Calculated properties

Task: estimate the r2SCAN on HSE06 geometries result for a hydrogen interstitial defect paired with a nitrogen vacancy in BN (space group F4̄3m) (charge +1, spin 1/2, about C3v symmetry, nucleus: B with 4 N at 1.55 to 1.56 Å, 3.51 Å from the atom with the most spin, mean of 3 alike) (remark: in a test radical the isotropic part was over 25% off the all-electron value).
Answer: isotropic ¹¹B hyperfine coupling a 7.66 MHz and axial ¹¹B hyperfine coupling b (A∥ = a + 2b) 1.06 MHz